CuF6Ta in I4/m by r2SCAN -> density 4.61 g/cm³, energy above competing phases 67 meV/atom, cohesive energy 5.04 eV/atom
Co3Ga4Mn in P4/mmm by r2SCAN -> density 8.70 g/cm³, energy above competing phases 39 meV/atom, cohesive energy 3.78 eV/atom, states at Fermi level 0.36 per eV per atom
tantalum dinitride in C2/m by r2SCAN -> density 7.89 g/cm³, energy above competing phases 57 meV/atom, cohesive energy 6.92 eV/atom
Fe2NbRh3 in P4/mmm by r2SCAN -> density 10.32 g/cm³, energy above competing phases 42 meV/atom, cohesive energy 5.69 eV/atom, states at Fermi level 0.61 per eV per atom
Mn3MoNbP5 in R3m by r2SCAN+rVV10 -> density 5.89 g/cm³, energy above competing phases 75 meV/atom, cohesive energy 4.74 eV/atom, states at Fermi level 0.59 per eV per atom
B2Co2MnMo in P2_1/m by r2SCAN -> density 8.24 g/cm³, energy above competing phases 66 meV/atom, cohesive energy 5.43 eV/atom, states at Fermi level 0.44 per eV per atom
MgO6Sc2Zr in Ibca by r2SCAN -> density 4.21 g/cm³, energy above competing phases 34 meV/atom, cohesive energy 6.86 eV/atom
B2Fe5V12 in Cmmm by r2SCAN -> density 6.60 g/cm³, cohesive energy 5.08 eV/atom, states at Fermi level 0.574 per eV per atom